Simulation summary

We ran r²SCAN+rVV10 on Rh(001)/TiO2(100) (rutile structure) and found that its interfacial separation is 1.55 Å. When the amorphous Al2O3–crystalline Zr interface, interfacial oxygen 4.5 nm⁻² is calculated with r²SCAN with HSE06 band edges (remark: a learned potential made the glass; doubtful), the hole barrier height is 4.68 eV. When Ir2P(100)/SrS2(001) is calculated with r²SCAN+rVV10, the shortest nearest-neighbour distance across the interface is 2.25 Å and the dipole potential step across the interface is 0.02 eV. We ran r²SCAN+rVV10 with HSE06 band edges on the ScSe(100)/Sr2Ge(100) contact (remark: this method failed a lab check: a barrier's change between two metals on one substrate) and found that its electron barrier height is 0.62 eV and its hole barrier height is 0.16 eV. We ran DFT (r2SCAN) on the K/SiGe(001) contact and found that its interfacial energy γ is -0.08 J/m². When PbW on amorphous ZrO2 is calculated with DFT (r2SCAN) (remark: a learned potential made the glass), the work function of the separated electrode is 3.982 eV and the rigid work of separation is 0.225 J/m². We ran r²SCAN+rVV10 on CdZnTe2(112) [zincblende (110)]/Sr2In2O5(100) and found that its shortest nearest-neighbour distance across the interface is 1.83 Å and its dipole potential step across the interface is 1.08 eV. We ran r²SCAN+rVV10 on Pnma LaYO3(100) on Pm-3m ScF3(110) and found that its work of separation (WoS) is 2.28 J/m², its shortest nearest-neighbour distance across the interface is 1.98 Å and its dipole potential step across the interface is -3.10 eV.